When CsAuS₂ [P4/mbm, tetragonal] is calculated with LDA, the orientationally averaged effective hole mass (harmonic average) is 0.910 m₀, the G_VRH is 15.25 GPa, the aggregate Young's modulus Y (VRH) is 39.72 GPa, the elastic constant C11 is 43.57 GPa, the elastic constant C12 is 20.95 GPa and the elastic constant C13 is 19.34 GPa.